Simulation summary

Within LAK on r2SCAN geometries, an O atom (bonded to 3 In and 1 Zn; 2.98 Å from the defect) at interstitial H (charge -1; as H on metal; nearest metals In at 1.9 Å, In at 2.0 Å, Zn at 3.3 Å, Zn at 3.3 Å and Ga at 3.3 Å) in am-InGaZnO4 (remark: such values missed their lab check; a learned potential made the glass; usually not the lowest form at this charge; the sign means little, as η is near 1) is found to have a C_Q (e²qQ/h) of ¹⁷O of -2.10 MHz.